At the r²SCAN level, W3AlB3 (#63) shows an E_f of -0.34 eV/atom.

At the HSEsol level, Cs4Be3As2S2 (#66) shows an E_f of -0.78 eV/atom.

According to r2SCAN+rVV10, π-SnS (P213) has a shear elastic modulus of 17 GPa and a Young modulus of 42 GPa. Measurements on SnS (Pnma) find a shear modulus of 14.5 GPa (ultrasonic pulse echo) and a Young's modulus of 39.6 GPa (ultrasonic pulse echo).

According to HSE06, FrLiAl4Sb2Te4 (#5) has a calculated E_gap of 2.12 eV.